{"compound": "bare W(100)", "system": "one impact of a neutral 15 eV He atom, incident along the normal, on a line that passes 1.27 Å from W at the top and 1.01 Å from W 1.5 Å below the top, slab at 0 K", "method": "r2SCAN molecular dynamics", "remark": "one trajectory, not a mean", "greatest depth of the He (below the host's highest atom, negative above it) [Å]": 0.41, "closest approach of the projectile to any W atom [Å]": 1.16, "greatest recoil energy of any of the slab's W atoms [eV]": 0.90}